Computed values

## Sr$_{4}$MnSn$_{3}$O$_{12}$ (Im$\bar{3}$m)
r2SCAN with spin–orbit coupling results
orbital moments (spins along [011], Mn): -0.018 μB
orbital moments (spins along a, Mn): -0.018 μB

## MnRh$_{4}$Zn$_{2}$Ge (P4/mmm)
r2SCAN with spin–orbit coupling results
orbital moments (spins along b, Mn): 0.024 μB
orbital moments (spins along b, Rh): -0.004 μB
orbital moments (spins along c, Mn): 0.023 μB

## V$_{2}$Cr$_{2}$Al (R$\bar{3}$m)
r2SCAN with spin–orbit coupling results
orbital moments (spins along c, Cr): -0.007 μB
orbital moments (spins along a, Cr): -0.013 μB

## LaZr2Co2 (I4/mmm)
r2SCAN with spin–orbit coupling results
orbital moments (spins along c, Co): 0.037 μB
orbital moments (spins along a, Co): 0.029 μB

## La$_{2}$MnRhO$_{6}$ (C2/m)
r2SCAN with spin–orbit coupling results
orbital moments (spins along [0.64 0 1], Mn): -0.009 μB
orbital moments (spins along [0.64 0 1], Rh): 0.014 μB
orbital moments (spins along b, Mn): 0.002 μB

## ZrTaCo2 (P21/m)
r2SCAN with spin–orbit coupling results
orbital moments (spins along b, Zr): -0.004 μB
orbital moments (spins along b, Ta): -0.002 μB
orbital moments (spins along [1 0 0.17], Zr): -0.013 μB
orbital moments (spins along [1 0 0.17], Ta): -0.005 μB

## CaFeO2Cl (C2/m)
r2SCAN with spin–orbit coupling results
orbital moments (spins along [0.54 1 −0.42], Fe): 0.017 μB
orbital moments (spins along [−0.13 1 0.15], Fe): 0.017 μB

## Co2Ni5 (C2/c)
r2SCAN with spin–orbit coupling results
orbital moments (spins along [0.65 0 1], Co): 0.079 μB

## AgMnO$_{2}$ (C2/m)
r2SCAN with spin–orbit coupling results
orbital moments (spins along [1 −0.11 0.52], Mn): -0.019 μB
orbital moments (spins along [−0.35 1 0.77], Mn): -0.002 μB

## Y$_{2}$MnNi$_{3}$As$_{4}$ (P$\bar{4}$m2)
r2SCAN with spin–orbit coupling results
orbital moments (spins along c, Mn): 0.017 μB
orbital moments (spins along a, Mn): 0.023 μB

## Pd$_{9}$Pt$_{2}$Au (P4/mmm)
r2SCAN with spin–orbit coupling results
orbital moments (spins along c, Pt): 0.171 μB
orbital moments (spins along a, Pt): 0.177 μB

## FeCoAl$_{2}$ (P4/mmm)
r2SCAN with spin–orbit coupling results
orbital moments (spins along c, Fe): 0.054 μB
orbital moments (spins along c, Co): 0.036 μB
orbital moments (spins along a, Fe): 0.051 μB
orbital moments (spins along a, Co): 0.036 μB

## YFe2SiP (I4mm)
r2SCAN with spin–orbit coupling results
orbital moments (spins along [1 −1 0], Fe): 0.060 μB
orbital moments (spins along [110], Fe): 0.057 μB

## TiW$_{3}$Fe$_{8}$ (P3m1)
r2SCAN with spin–orbit coupling results
orbital moments (spins along c, Ti): -0.022 μB
orbital moments (spins along a, Ti): -0.041 μB

## ZrCo2 (P63/mmc)
r2SCAN with spin–orbit coupling results
orbital moments (spins along c, Zr): -0.023 μB
orbital moments (spins along a, Zr): -0.022 μB

## Hf$_{2}$Fe$_{2}$Al (Cmmm)
r2SCAN with spin–orbit coupling results
orbital moments (spins along c, Hf): -0.028 μB
orbital moments (spins along c, Al): -0.004 μB
orbital moments (spins along a, Hf): -0.023 μB
orbital moments (spins along a, Al): -0.003 μB

## Ni4PdPt5 (Pmmm)
r2SCAN with spin–orbit coupling results
orbital moments (spins along b, Pd): 0.009 μB
orbital moments (spins along a, Pd): -0.018 μB

## Sr$_{8}$Cr$_{3}$RuO$_{16}$ (I422)
r2SCAN with spin–orbit coupling results
orbital moments (spins along c, Ru): -0.010 μB
orbital moments (spins along [1 −1 0], Ru): -0.009 μB

## HfMnGe (I4/mmm)
r2SCAN with spin–orbit coupling results
orbital moments (spins along c, Mn): -0.005 μB

## MnAuTe$_{4}$ (C2/m)
r2SCAN with spin–orbit coupling results
orbital moments (spins along [1 0 −0.19], Mn): 0.059 μB

## Ac$_{3}$Al$_{2}$CrO$_{9}$ (P$\bar{3}$m1)
r2SCAN with spin–orbit coupling results
orbital moments (spins along c, Cr): -0.021 μB

## Ba3Cu2Fe2O5Se2 (I4/mmm)
r2SCAN with spin–orbit coupling results
orbital moments (spins along c, Fe): 0.020 μB
orbital moments (spins along [110], Fe): 0.021 μB

## Na5MnZr2F15 (Cmcm)
r2SCAN with spin–orbit coupling results
orbital moments (spins along b, Mn): 0.002 μB
orbital moments (spins along a, Mn): 0.002 μB

## spinel MnSc$_{2}$Se$_{4}$
r2SCAN with spin–orbit coupling results
orbital moments (spins along [011], Mn): 0.011 μB
orbital moments (spins along [0 1 −1], Mn): 0.011 μB